[r²SCAN+rVV10] Ag₂BeSiSe₄ in I4̄, tetragonal, Zn_Ag defect (site 1 of 2), 1 in every 10 substituted: energy of substitution = 1.00 eV
[PBEsol] CuBiO2 in C2/m: volume = 16.8 Å3/atom
[r2SCAN] Pb₅Sn₃Ru in Amm2, orthorhombic: theoretical density = 9.994 g/cm³, average nearest-neighbour interatomic distance = 2.931 Å, cell parameter a = 4.304 Å, b lattice parameter = 13.82 Å, c lattice constant = 8.345 Å, mean Sn NN distance = 2.979 Å
[LDA] epsilon-Fe2N-type tungsten semicarbide, Mo_W defect, 1 in every 18 substituted: density of states N(E) averaged over approximately EF ± 0.4 eV = 0.561 states/eV per atom
[r2SCAN] PtRu₂Ti₃ in P4/mmm, tetragonal: density of states N(E) averaged over approximately EF ± 0.2 eV = 0.850 states/eV per atom
[r2SCAN] Zn₂Au₂Ti(001) in Cmcm, orthorhombic, d_slab = 6.5 Å: density of states N(E) averaged over approximately EF ± 0.2 eV = 0.574 states/eV per atom
[r2SCAN] MnYGe in Pnma, orthorhombic, neutral V_Ge defect, supercell of 24 atoms: density of states N(E) averaged over approximately EF ± 0.4 eV = 0.673 states/eV per atom, net μ_spin per cell = 0.098 μ_B, maximum spin magnetic moment on a single atom = 4.057 μ_B
[TM] HfTa2Nb3C6 in P3m1: density of states N(E) averaged over approximately EF ± 0.4 eV = 0.323 states/eV per atom